Relaxed structures from a DFT study of these cases:
- a Si dangling bond (backed by three Si) with P in place of the Si near the interface of SiO2 on Si0.75Ge0.25(001) strained to Si
- a Si dangling bond (backed by three Si) near the interface of SiO2 on Si0.75Ge0.25(001) strained to Si

They can include metastable forms and reference structures, such as a clean host or a free molecule. Learned potentials proposed many of the starting structures, and made any amorphous part.

A periodic cell (Ge20H5O69PSi112, charge +2), relaxed in r2SCAN:
207
Lattice="10.8886 0 0 0 10.8886 0 0.5327 0.1803 30.2467" pbc="T T T"
O 2.844 8.186 0.161
O 8.321 2.733 0.261
Si 1.26 1.24 0.641
Si 4.391 4.11 0.593
Si 1.67 7.099 0.556
P 7.44 7.329 0.639
Si 3.989 9.297 0.594
Si 7.252 1.573 0.732
Si 9.069 9.032 0.733
Si 9.426 3.83 0.811
Si 2.826 5.417 1.839
Si 2.838 0.028 1.927
Si 0.082 8.186 1.941
Si 5.688 8.176 1.897
Si 5.67 2.772 2.033
Si 8.304 5.613 1.952
Si 0.072 2.632 2.122
Si 8.287 10.839 2.078
Si 4.245 6.78 3.204
Si 4.209 1.4 3.29
Si 1.512 4.074 3.293
Si 6.992 4.177 3.345
Si 1.468 9.556 3.289
Si 9.713 6.811 3.37
Si 6.864 9.552 3.393
Si 9.638 1.287 3.454
Si 2.891 8.179 4.617
Si 2.88 2.758 4.7
Si 8.323 2.771 4.736
Ge 0.157 5.41 4.749
Ge 5.541 5.458 4.736
Si 8.309 8.193 4.713
Ge 5.509 0.031 4.768
Ge 0.133 10.825 4.814
Ge 1.522 1.393 6.126
Ge 6.941 1.42 6.133
Si 4.2 4.082 6.127
Si 9.672 4.061 6.149
Ge 1.558 6.836 6.096
Ge 6.952 6.842 6.13
Si 4.162 9.508 6.111
Si 9.625 9.49 6.169
Si 5.562 2.765 7.54
Si 2.882 5.45 7.537
Si 8.315 5.429 7.517
Si 0.137 8.158 7.522
Si 5.546 8.2 7.523
Si 2.853 10.873 7.528
Si 8.299 10.899 7.537
Si 11.018 2.727 7.553
Si 4.194 1.387 8.85
Si 9.643 1.375 8.905
Si 1.522 4.072 8.876
Si 6.959 4.088 8.887
Si 4.212 6.834 8.898
Si 9.664 6.797 8.862
Si 1.489 9.517 8.878
Si 6.923 9.542 8.876
Si 8.302 8.165 10.222
Si 2.89 2.741 10.277
Si 8.304 2.748 10.305
Ge 5.583 5.445 10.299
Ge 11.015 5.41 10.277
Si 2.857 8.2 10.289
Ge 5.533 10.916 10.274
Ge 11.002 10.863 10.301
Si 9.602 9.476 11.643
Ge 1.539 1.373 11.676
Ge 6.891 1.422 11.705
Si 4.227 4.072 11.69
Si 9.663 4.07 11.702
Ge 1.52 6.792 11.678
Ge 6.984 6.836 11.698
Si 4.173 9.572 11.68
Si 10.94 8.106 13.025
Si 5.562 8.24 13.018
Si 8.227 10.824 12.999
Si 11.045 2.72 13.067
Si 2.918 5.431 13.088
Si 8.342 5.434 13.115
Si 2.864 10.908 13.149
Si 5.541 2.789 13.182
Si 9.604 1.294 14.257
Si 1.427 9.434 14.323
Si 1.56 4.057 14.421
Si 4.27 6.887 14.386
Si 6.887 9.531 14.443
Si 6.981 4.141 14.519
Si 9.652 6.802 14.515
Si 4.186 1.423 14.568
Si 10.899 10.755 15.603
Si 8.382 2.654 15.725
Si 2.808 8.162 15.722
Ge 11.097 5.41 15.842
Si 8.275 8.22 15.83
Ge 5.775 5.75 15.868
Ge 5.583 10.923 15.922
Si 3.029 2.975 15.974
O 1.067 0.915 16.283
Si 10.081 3.621 17.009
Si 4.214 4.606 17.11
Si 3.961 9.62 17.106
Si 9.426 9.758 17.125
Si 7.301 1.166 17.177
Si 1.816 6.582 17.153
Si 0.811 1.999 17.469
O 2.319 2.62 17.461
Ge 6.945 7.182 17.526
O 3.031 5.611 17.662
O 8.371 10.906 17.657
H 3.021 10.549 17.794
O 5.027 3.982 18.364
H 9.647 3.997 18.365
O 10.001 8.97 18.435
O 6.802 2.015 18.468
O 1.105 7.225 18.459
Si 5.343 8.579 18.634
O 11.197 1.177 18.762
Si 6.326 3.413 19.137
O 7.557 4.477 19.145
O 9.593 6.426 19.201
Si 10.635 7.681 19.205
Si 8.019 6.023 19.41
O 5.939 9.876 19.456
O 4.75 7.545 19.761
Si 10.923 1.241 20.362
O 5.852 3.129 20.633
O 9.333 1.194 20.72
O 11.04 8.151 20.692
O 0.682 2.626 20.847
O 4.642 0.813 21.002
O 7.742 6.321 20.985
Si 5.637 10.434 20.962
O 0.704 10.79 20.993
O 3.259 3.003 21.23
Si 4.553 7.688 21.376
Si 4.706 2.362 21.477
O 1.581 4.993 21.617
Si 10.93 9.458 21.647
O 7.036 10.922 21.574
O 3.026 7.293 21.717
Si 1.775 3.372 21.771
O 4.93 9.218 21.774
Si 8.592 0.279 21.852
O 9.347 9.736 21.881
O 5.511 6.686 22.191
Si 6.998 6.112 22.423
Si 2.321 6.093 22.545
O 6.961 4.558 22.889
O 5.192 2.527 23.012
O 0.771 9.179 23.049
O 8.736 1.004 23.28
O 1.496 2.834 23.265
O 3.473 5.27 23.334
O 7.688 6.974 23.605
O 1.342 6.704 23.668
Si 6.181 3.502 23.852
H 1.938 3.247 24.014
Si 0.652 8.059 24.206
O 10.01 7.721 24.501
Si 8.077 1.218 24.732
O 7.185 2.568 24.705
O 5.303 4.356 24.915
Si 3.894 5.132 24.876
Si 8.567 7.208 24.94
O 7.183 10.796 25.125
O 2.695 4.23 25.515
O 4.026 6.578 25.576
O 1.334 8.6 25.552
O 8.685 5.795 25.748
O 9.297 1.436 25.776
O 7.945 8.357 25.909
O 5.424 8.842 25.953
Si 6.879 9.555 26.13
H 2.764 10.615 26.131
O 0.742 2.677 26.427
Si 4.532 7.674 26.656
Si 2.114 9.429 26.695
Si 2.028 3.567 26.825
Si 10.133 2.229 26.896
Si 8.967 5.196 27.223
O 9.344 3.611 27.257
O 3.243 8.413 27.311
O 3.149 2.631 27.516
O 6.945 10.197 27.63
O 5.335 4.173 27.664
O 1.657 4.767 27.837
O 5.402 6.859 27.772
O 1.062 9.918 27.842
O 10.211 6.044 27.87
O 5.391 1.47 27.97
O 10.317 1.17 28.132
O 7.634 5.412 28.113
Si 4.581 2.844 28.217
Si 6.044 5.483 28.334
Si 6.173 0.245 28.685
Si 0.591 5.554 28.745
Si 10.958 10.73 28.818
O 9.836 9.697 29.418
O 1.396 6.759 29.477
O 5.125 10.205 29.514
O 7.237 0.94 29.689
H 2.302 2.278 29.816
O 4.373 3.136 29.812
O 10.9 4.519 29.843
O 5.756 5.384 29.944
O 0.847 0.286 30.177

A periodic cell (Ge20H5O69PSi112), relaxed in HSE06:
207
Lattice="10.8886 0 0 0 10.8886 0 0.5327 0.1803 30.2467" pbc="T T T"
O 2.853 8.176 0.186
O 8.316 2.735 0.289
Si 4.401 4.118 0.64
Si 1.682 7.09 0.607
Si 3.992 9.285 0.644
Si 1.273 1.239 0.69
P 7.463 7.343 0.694
Si 7.251 1.573 0.777
Si 9.09 9.039 0.786
Si 9.418 3.824 0.857
Si 2.836 5.419 1.864
Si 5.695 8.176 1.934
Si 2.837 0.013 1.966
Si 8.313 5.612 1.988
Si 0.094 8.176 1.964
Si 5.676 2.771 2.055
Si 8.285 10.841 2.097
Si 0.064 2.623 2.153
Si 4.252 6.778 3.244
Si 4.21 1.4 3.32
Si 1.518 4.067 3.318
Si 1.469 9.544 3.332
Si 6.997 4.175 3.38
Si 9.72 6.81 3.403
Si 6.87 9.552 3.424
Si 9.635 1.278 3.492
Si 2.895 8.176 4.628
Si 2.885 2.757 4.709
Si 8.328 2.766 4.744
Si 8.315 8.194 4.718
Ge 0.161 5.4 4.762
Ge 5.541 5.447 4.753
Ge 0.133 10.821 4.83
Ge 5.508 10.915 4.782
Ge 1.526 1.394 6.146
Ge 1.562 6.835 6.114
Ge 6.957 6.843 6.145
Si 4.159 9.502 6.132
Ge 6.944 1.421 6.151
Si 4.196 4.075 6.156
Si 9.67 4.054 6.169
Si 9.622 9.484 6.191
Si 11.018 2.724 7.55
Si 5.561 2.758 7.537
Si 2.88 5.447 7.536
Si 8.315 5.426 7.512
Si 0.133 8.154 7.515
Si 5.548 8.197 7.519
Si 2.852 10.871 7.524
Si 8.3 10.895 7.532
Si 4.195 1.382 8.856
Si 9.641 1.372 8.908
Si 1.518 4.07 8.881
Si 6.958 4.083 8.888
Si 4.212 6.833 8.901
Si 9.664 6.793 8.863
Si 1.486 9.513 8.878
Si 6.923 9.541 8.878
Si 8.303 8.165 10.198
Si 2.889 2.74 10.251
Si 8.303 2.747 10.282
Ge 5.58 5.44 10.277
Ge 11.009 5.406 10.259
Si 2.855 8.201 10.265
Ge 5.531 10.912 10.258
Ge 10.999 10.858 10.281
Si 9.599 9.472 11.63
Ge 1.539 1.372 11.662
Ge 6.895 1.417 11.696
Si 4.222 4.068 11.676
Si 9.658 4.066 11.689
Ge 1.517 6.794 11.666
Ge 6.983 6.836 11.68
Si 4.166 9.569 11.668
Si 11.041 2.72 13.026
Si 10.937 8.11 12.997
Si 5.555 8.237 12.979
Si 8.229 10.818 12.973
Si 5.533 2.785 13.148
Si 2.917 5.43 13.053
Si 8.336 5.433 13.079
Si 2.861 10.905 13.12
Si 9.614 1.289 14.23
Si 1.421 9.437 14.305
Si 1.555 4.055 14.384
Si 4.268 6.888 14.355
Si 6.876 9.525 14.41
Si 4.179 1.421 14.546
Si 6.974 4.139 14.482
Si 9.641 6.804 14.48
Si 10.892 10.753 15.573
Si 8.373 2.65 15.668
Si 2.807 8.159 15.685
Ge 11.091 5.413 15.784
Ge 5.768 5.744 15.826
Si 8.254 8.21 15.788
Si 3.011 2.972 15.928
Ge 5.577 10.916 15.884
O 1.052 0.872 16.324
Si 10.069 3.622 16.945
Si 7.298 1.167 17.124
Si 4.199 4.601 17.059
Si 1.809 6.573 17.101
Si 3.96 9.61 17.081
Si 9.402 9.751 17.064
Si 0.795 2.014 17.44
O 2.302 2.629 17.422
Ge 6.93 7.177 17.499
O 3.022 5.606 17.624
O 8.366 10.908 17.616
H 3.028 10.538 17.776
O 5.018 3.982 18.32
H 9.622 4.011 18.293
O 6.803 2.024 18.419
O 1.088 7.21 18.412
O 9.985 8.96 18.376
Si 5.335 8.573 18.613
O 11.187 1.263 18.782
Si 6.313 3.412 19.088
O 7.541 4.478 19.14
Si 10.624 7.682 19.148
O 9.582 6.43 19.194
Si 8.007 6.026 19.384
O 5.928 9.866 19.452
O 4.756 7.551 19.766
Si 10.909 1.275 20.368
O 5.826 3.119 20.583
O 11.042 8.174 20.628
O 9.323 1.218 20.741
O 0.658 2.638 20.916
Si 5.631 10.431 20.946
O 4.633 0.806 20.995
O 7.745 6.31 20.973
O 0.686 10.809 20.972
O 3.245 2.991 21.238
Si 4.701 2.359 21.448
Si 4.569 7.694 21.373
Si 10.916 9.464 21.593
O 7.027 10.925 21.562
O 1.591 4.994 21.656
O 3.049 7.285 21.729
Si 8.582 0.273 21.841
Si 1.777 3.374 21.806
O 4.928 9.225 21.775
O 9.334 9.73 21.828
O 5.538 6.713 22.202
Si 7.02 6.119 22.414
Si 2.334 6.104 22.567
O 6.955 4.567 22.885
O 5.202 2.532 22.977
O 0.747 9.181 23
O 8.731 0.947 23.292
O 1.527 2.844 23.306
O 3.473 5.283 23.366
O 7.736 6.958 23.599
O 1.347 6.735 23.668
Si 6.18 3.498 23.832
H 1.957 3.267 24.053
Si 0.657 8.097 24.188
O 10.025 7.756 24.527
Si 8.079 1.21 24.737
O 7.19 2.558 24.665
O 5.298 4.325 24.908
Si 3.901 5.122 24.903
Si 8.585 7.221 24.95
O 7.176 10.807 25.163
O 2.699 4.233 25.546
O 1.366 8.68 25.498
O 4.059 6.564 25.594
O 9.303 1.46 25.761
O 8.72 5.821 25.768
O 7.936 8.37 25.897
O 5.424 8.837 25.988
Si 6.873 9.562 26.165
H 2.804 10.637 26.194
O 0.75 2.676 26.446
Si 4.533 7.663 26.683
Si 2.118 9.445 26.704
Si 10.136 2.23 26.903
Si 2.03 3.569 26.86
O 9.351 3.616 27.246
Si 8.98 5.203 27.243
O 3.222 8.391 27.297
O 3.156 2.642 27.543
O 5.346 4.164 27.681
O 6.929 10.202 27.658
O 5.394 6.845 27.795
O 1.039 9.911 27.823
O 1.641 4.764 27.86
O 10.218 6.037 27.905
O 5.377 1.463 28.008
O 10.307 1.15 28.113
O 7.631 5.416 28.1
Si 4.587 2.847 28.257
Si 6.047 5.473 28.363
Si 6.167 0.246 28.736
Si 0.591 5.545 28.798
Si 10.962 10.728 28.832
O 1.408 6.736 29.52
O 9.86 9.703 29.458
O 5.13 10.2 29.557
O 7.235 0.952 29.714
O 4.379 3.158 29.836
H 2.353 2.301 29.905
O 10.888 4.505 29.87
O 5.773 5.374 29.962
O 0.889 0.316 30.143
